Computed values

bond cleavage in adsorbed CH₃CH₂CH₂ yielding CH₃CH₂CH* + H* on the Mo/Si termination of tetragonal MoSi₂(110)
functional: RPBE//rev-vdW-DF2
remark: not checked against measurements
surface reaction energy ΔE, each adsorbate in its own cell: 0.18 eV

Ti(0001) with a terrace I coverage of 3.4 nm⁻², etch step *TiI + *I → TiI2(g) (the Ti is an adatom, and takes I from the terrace), A = 1.19 nm² per surface cell
functional: RPBE//r²SCAN+rVV10
remark: not checked against measurements; its electronic state is in doubt; r2SCAN+rVV10's magnetism here may be an artefact; the open-shell product is less sure
energy change of reaction through to fully separated products: 3.69 eV
E_des of the product from its lowest-energy adsorbed state found: 3.84 eV

fluorosilicate glass (SiOF) with 7% F (modelled as Si36F8O68), reaction Si-F + H2S → Si-SH + HF of one molecule with one Si-F bond, at one 1.58 Å bond picked for a low transition state, with the attacked Si bonded to 1 F and 3 O, and the leaving F to 1 Si
functional: r²SCAN+rVV10
remark: this method missed its lab check on reaction energies; the glass is a bond-switching model
ΔE_r (free gas + empty glass → reacted glass + free gaseous byproduct, < 0 if favorable): 0.84 eV

clean GaP(110), reaction Te (adatom) + P (top layer) → Te (top layer) + P (adatom) (an adatom's exchange into the top layer), 1.25 nm² cell
functional: RPBE//r²SCAN+rVV10
remark: not checked against measurements
energy change of the reaction: 0.46 eV

the reaction Si2H6* → SiH3SiH2* + H* on Si-terminated NiSi2(111) precovered with 1.7 PF3 per nm², 1.15 nm² cell
functional: RPBE//rev-vdW-DF2
remark: not checked against measurements; an adsorbed state may be short-lived
surface reaction energy ΔE, each adsorbate in its own cell: -0.78 eV

(110) surface of germanium with every outermost atom terminated by a single hydrogen atom, etch step F2(g) → 2 F (together on the site's own Ge), with the surface's Ge-Ge and Ge-Ge parted, and Ge-Ge formed (the first reaction of F2 near the Ge-H end group's bond of (*Ge)(*GeH)2GeH), 1.36 nm² slab model
functional: r²SCAN+rVV10
remark: not checked against measurements
ΔE (separated reactants → product): -5.07 eV

H loss from cyclo[C(CH₂)CCCHCH(O)]* to the surface, giving cyclo[C(CH)CCCHCH(O)]* + H*, on Ir(100)
functional: rev-vdW-DF2
remark: not checked against measurements
surface reaction energy ΔE, each adsorbate in its own cell: 0.26 eV

α-cristobalite SiO₂(101) with a single-silanol density of 4.9 nm⁻², reaction Sn-O-H* + ZrCl4 → Sn-O-ZrCl3* + HCl (next cycle's ligand exchange; following O-H* + SnCl4 → O-SnCl3* + HCl and then O-SnCl3* + H2O → O-SnCl2(OH)* + HCl and then O-SnCl2(OH)* + H2O → O-SnCl(OH)2* + HCl and then O-SnCl(OH)2* + H2O → O-Sn(OH)3* + HCl; the grafted Sn is bonded to one O and one OH of the surface), lateral cell size 1.63 nm²
functional: rev-vdW-DF2//r²SCAN+rVV10
remark: not checked against measurements; the starting surface has a lower form
net energy change from isolated reactants to isolated products: -0.26 eV
energy of reaction ΔE_r at the most favourable site studied (reactants and products both separated): -0.49 eV
relative energy of the adsorbed product state before desorption (separated reactants = 0): -0.63 eV
energy cost of releasing the product molecule from the surface into the gas phase: 0.37 eV

HCOOH* → HCOO* + H* on Cp-precovered Rh(111) (1.3 Cp/nm²), lateral cell area: 1.57 nm²
functional: optB88-vdW//rev-vdW-DF2
remark: not checked against measurements
surface reaction energy ΔE, each adsorbate in its own cell: -0.79 eV

Ta(CH₃O)₅* → Ta(CH₃O)₄* + CH₃O* on TaN(101̄1) (ε phase, N-term.)
functional: RPBE//rev-vdW-DF2
remark: this method puts whole depositions too far uphill
surface reaction energy ΔE, each adsorbate in its own cell: -1.18 eV

MgF2(110), ligand transfer F* + SiCl(CH3)3 → Cl* + SiF(CH3)3, which hands Cl to a top Mg atom (originally bonded to 5 F), 1.58 nm² cell
functional: ωB97M-V//r²SCAN+rVV10
remark: not checked against measurements; the ligand ends on another atom
reaction energy from the most stable bound state found to the separated products: 1.38 eV

hydroxylated rutile-SnO₂(110) carrying 4.7 terminal OH nm⁻² and 4.7 bridging OH nm⁻², reaction O-InCl2* + H2O → O-InCl(OH)* + HCl (co-reactant's ligand exchange; following O-H* + InCl3 → O-InCl2* + HCl; the grafted In is bonded to one O and one OH of the surface), lateral cell area of 1.29 nm²
functional: RPBE//r²SCAN+rVV10
remark: not checked against measurements; other bonds change too; sensitive to the slab's thickness
E(separated products) − E(separated reactants): 0.59 eV
E_des (product): -0.02 eV

the reaction HfCl4* + SiI3* → HfCl3* + SiClI3* on Si-terminated HfSi(210) (axes b < c < a)
functional: r²SCAN+rVV10//rev-vdW-DF2
remark: this method puts whole depositions too far uphill; an adsorbate has partly split; a pose with a barely broken bond is lower
surface reaction energy ΔE, each adsorbate in its own cell: 0.82 eV

amorphous AlN, reaction Al-N + H2S → Al-SH + H-N of one molecule with one Al-N bond, lowest found in a search over such bonds
functional: PBE0-D3(BJ) on r²SCAN+rVV10 geometries
remark: the same calculation in r2SCAN+rVV10 missed its lab check on reaction energies; a learned potential made the glass; the search is unsure in glasses with a metal; the attacked bond doesn't fully break
energy of reaction from the separated gas molecule and glass, negative when energetically favored: -0.32 eV

glassy GeSe₂, reaction Se-Se + HCl → Se-Cl + H-Se of one molecule with one Se-Se bond, at one 2.44 Å bond picked as typical, with the attacked Se bonded to 1 Ge and 1 Se, and the leaving Se to 1 Ge and 1 Se at an angle of 93° to the bond
functional: PBE0-D3(BJ) on r²SCAN+rVV10 geometries
remark: the same calculation in r2SCAN+rVV10 missed its lab check on reaction energies; a learned potential made the glass
energy of reaction from the separated gas molecule and glass, negative when energetically favored: 0.56 eV

amorphous As2Se3, reaction As-As + H2 → As-H + H-As of one molecule with one As-As bond, at one 2.54 Å bond picked for a low product, with the attacked As bonded to 2 Se and 1 As, and the leaving As to 2 Se and 1 As at angles of 84° and 114° to the bond
functional: rev-vdW-DF2 on r²SCAN+rVV10 geometries
remark: the same calculation in r2SCAN+rVV10 missed its lab check on reaction energies; a learned potential made the glass
energy of reaction from the separated gas molecule and glass, negative when energetically favored: 0.27 eV